GFN1-xTB (tight binding) run on Mo1 S4 Ti1 in #187 (remark: doubtful: it relaxed to a cell whose proportions differ from the given one's by over 8%) finished: lowest zone-centre optic mode frequency (negative when imaginary) = 18.33 1/cm
PET-OMat-S (machine-learned potential) run on ordered GeS0.5Se0.5 in #123 finished: lowest zone-centre optic mode frequency (negative when imaginary) = -140.8 1/cm
PBE run on cubic Si3N4 finished: lowest zone-centre optic mode frequency (negative when imaginary) = 304.6 1/cm, ⟨ε∞⟩ = 5.293, mean long-wavelength refractive index = 2.300, birefringence (ne − no) = 0.000; vs lab value: Si3N4 (phase not stated): electronic permittivity = 4, refractive index = 2.04 (at 500 nm, 298 K)
PBE run on potarite (PdHg) in #123, under biaxial strain of +4.5% in the (001) plane, other dimensions fixed finished: lowest zone-centre optic mode frequency (negative when imaginary) = 86.03 1/cm
PET-OMat-S (machine-learned potential) run on S3 Sb4 Se1 Te2, 2D form finished: lowest zone-centre optic mode frequency (negative when imaginary) = 17.82 1/cm
SevenNet-l3i5 (machine-learned potential) run on Al4 O8 Sn1 Zn1 in #12 finished: lowest zone-centre optic mode frequency (negative when imaginary) = -143.1 1/cm
SevenNet-l3i5 (machine-learned potential) run on Pb2Ga2Te5 in Cm finished: lowest zone-centre optic mode frequency (negative when imaginary) = -126.8 1/cm
AM05 run on Cd3 Na1 in #221 finished: lowest zone-centre optic mode frequency (negative when imaginary) = 76.24 1/cm
PET-OMat-S (machine-learned potential) run on 4H-ZnS finished: lowest zone-centre optic mode frequency (negative when imaginary) = 58.33 1/cm
PET-OMAD-S (machine-learned potential) run on HfZr3Si8 in Amm2 finished: lowest zone-centre optic mode frequency (negative when imaginary) = 136.2 1/cm
PBEsol run on tetragonal CsAuCl3 perovskite in #139, +1.6% axial strain in the [001] direction finished: lowest zone-centre optic mode frequency (negative when imaginary) = 34.05 1/cm
PET-OMat-S (machine-learned potential) run on CuPt-ordered In0.5Ga0.5Sb finished: lowest zone-centre optic mode frequency (negative when imaginary) = 30.47 1/cm
PET-OMAD-S (machine-learned potential) run on Ag1 Al1 Ru1 Ti1 in #216 finished: lowest zone-centre optic mode frequency (negative when imaginary) = 130.9 1/cm
PBE run on Ge1 H1 Sc1 Sr1 in #187 finished: lowest zone-centre optic mode frequency (negative when imaginary) = 94.04 1/cm
PBEsol run on Cs2LiIrC6N6 in Fm-3m, +3.6% biaxial strain in the (001) plane, other dimensions held finished: lowest zone-centre optic mode frequency (negative when imaginary) = -38.76 1/cm, ⟨ε∞⟩ = 2.596, mean long-wavelength refractive index = 1.611, birefringence (ne − no) = -0.001
SevenNet-l3i5 (machine-learned potential) run on SnGe3Se4 in Pm finished: lowest zone-centre optic mode frequency (negative when imaginary) = 51.37 1/cm